According to GGA-PBE, Cu2NiRu in Cm has a smallest first-neighbour distance of nickel of 2.536 Å and a maximum first-shell bond length around nickel of 2.661 Å. At the GGA-PBE level, Ni2Pd2SiGe3 in Pm shows a smallest first-neighbour distance of nickel of 2.281 Å and a maximum first-shell bond length around nickel of 3.039 Å. At the GGA-PBEsol level, Pd3Ni5 in P2/m shows a smallest first-neighbour distance of nickel of 2.487 Å and a maximum first-shell bond length around nickel of 2.723 Å. According to GGA-PBEsol, NiCoFe4 in Pm has a smallest first-neighbour distance of nickel of 2.429 Å and a maximum first-shell bond length around nickel of 2.814 Å. According to GGA-PBEsol, Sn4Ni3Co3S4 in Cm has a smallest first-neighbour distance of nickel of 2.144 Å and a maximum first-shell bond length around nickel of 2.177 Å. According to GGA-PBE, NiIrPt2Si4 in Pm has a smallest first-neighbour distance of nickel of 2.371 Å and a maximum first-shell bond length around nickel of 2.910 Å.